Calculated properties

Bi₇Ta₃O₁₈ (space group P1, #1) / r²SCAN / static dielectric constant 75
MnAl₂Te₄ (space group I-42m, #121) / r2SCAN+rVV10 and PBEsol+U / static dielectric constant 10
CoTi(PO₄)₂ (space group P-1, #2) / r2SCAN+U and HSE06 / static dielectric constant 10
ZnIn₂SeS₃ (space group P1, #1) / r2SCAN and r2SCAN+rVV10 / static dielectric constant 9